Computed values

When Bi$_{2}$ILaO$_{4}$ [P4/mmm] is calculated with M06-2X, the computed widest gap near the Fermi level is 4.644 eV and the computed gap between filled and empty levels is 4.644 eV.

We ran PBEsol on GeS2 [Fdd2] and found that its computed widest gap near the Fermi level is 2.359 eV and its computed gap between filled and empty levels is 2.359 eV. Experiment gives GeS2 (phase not stated) a band gap of 3.4 eV.

We ran SOGGA11 on the Mo$_\text{In}$ defect in Ge$_{2}$In$_{2}$O$_{7}$ [I4$_{1}$/amd] (sublattice concentration 1/8) (remark: doubtful: the moment doesn't fit the electron count, so bands are partly filled on this k-mesh) and found that its computed widest gap near the Fermi level is 1.613 eV and its computed gap between filled and empty levels is 0.000 eV. Measurements on undoped Ge2In2O7 (C2/m) find a band gap of 4.43 eV.

When the C$_\text{N}$ defect (site 1 of 4) in AlN$_{2}$Sc [C2/m] (sublattice concentration 1/16) is calculated with MS-PBEl, the computed widest gap near the Fermi level is 0.966 eV and the computed gap between filled and empty levels is 0.000 eV.

When the Se$_\text{B}$ defect in hexagonal BMg$_{3}$N$_{3}$ (Se doping level: 12.5%) is calculated with B3LYP (remark: doubtful), the computed widest gap near the Fermi level is 1.819 eV.

When the Cl$_\text{Te}$ defect (site 1 of 6) in CdTe$_{3}$Zn$_{2}$ [P3m1] (sublattice concentration 1/18) is calculated with AK13, the computed widest gap near the Fermi level is 1.514 eV and the computed gap between filled and empty levels is 0.000 eV.

When ZnTe [F-43m] is calculated with HSE06, the computed widest gap near the Fermi level is 2.227 eV and the computed gap between filled and empty levels is 2.227 eV. Experimentally, ZnTe (F-43m) has a band gap of 2.28 eV (cubic, 300 K, direct).

We ran r²SCAN on a neutral Se vacancy (next to 2 Mo and 1 W) in WMo3S4Se4 [Pmm2] (24-atom cell) and found that its computed widest gap near the Fermi level is 0.350 eV and its computed gap between filled and empty levels is 0.350 eV.

We ran HISS+SOC on the neutral V$_\text{Te}$ defect in S$_{3}$TeZn$_{4}$ [P$\bar{4}$m2] (supercell of 32 atoms) and found that its computed widest gap near the Fermi level is 2.089 eV and its computed gap between filled and empty levels is 2.089 eV.

When the neutral Se$_\text{Te}$ defect (next to 4 Cd) in Cd$_{5}$HgSe$_{4}$Te$_{2}$ [Cm] (supercell of 36 atoms) is calculated with SCAN+rVV10, the computed widest gap near the Fermi level is 0.369 eV and the computed gap between filled and empty levels is 0.369 eV.

When the neutral V$_\text{O}$ defect (site 1 of 3) in GeO$_{10}$Si$_{4}$ [F222] (supercell of 30 atoms) is calculated with DD-RSH-CAM, the computed widest gap near the Fermi level is 9.350 eV and the computed gap between filled and empty levels is 9.350 eV.

When Ba3Sb2O [Pbam] is calculated with mTASK, the computed widest gap near the Fermi level is 1.434 eV and the computed gap between filled and empty levels is 1.434 eV.

When the Sc$_\text{Pb}$ defect in AuNaPbTe$_{2}$ [P$\bar{1}$] (sublattice concentration 1/6) is calculated with HSE06, the computed widest gap near the Fermi level is 1.328 eV and the computed gap between filled and empty levels is 0.000 eV.

We ran HSE06 on a B_{Ga} center in In2GaAlSb4 [#115] (1 in 4) and found that its computed widest gap near the Fermi level is 0.568 eV and its computed gap between filled and empty levels is 0.568 eV.

When the N$_\text{O}$ defect (site 8 of 9) in Al$_{2}$O$_{3}$ [Pm] (sublattice concentration 1/18) is calculated with evGW0@r2SCAN (remark: doubtful), the computed widest gap near the Fermi level is 4.704 eV. Experimentally, undoped Al2O3 (phase not stated) has a band gap of 8.8 eV (approximate).

We ran PBEsol on the neutral O$_\text{i}$ defect in CuIO$_{6}$Sr [P312] (supercell of 27 atoms) (remark: doubtful: two programs disagree under PBEsol) and found that its computed widest gap near the Fermi level is 0.629 eV and its computed gap between filled and empty levels is 0.101 eV.